Simulation summary

* MnTiTe2 (space group P-6m2): r²SCAN volume 23.6 A^3/atom
* Sc2PdB3C3Bi (space group No. 143): r²SCAN r2SCAN BTE mean free path Λ_50 at 50% thermal conductivity accumulation at room temperature 26.8 nm, four-phonon (4ph) share of scattering among the phonons responsible for heat transport at room temperature from the Peierls–Boltzmann equation in r2SCAN 6.9 %